Calculated properties

a-SiCN:H with 39 at.% H (modeled as Si36N22C28H54), reaction Si-H + CH3OH → Si-OCH3 + H2 of one molecule with one Si-H bond, attack at Si with 1 H, 2 N and 1 C nearest neighbors, breaking a typical 1.49 Å bond to H, itself attached to 1 Si | PBE0-D3(BJ) on r2SCAN+rVV10 geometries (remark: not checked against measurements; the glass is a bond-switching model) | energy of the molecule beside the bond before it reacts (relative to the free gas and the empty glass): -0.56 eV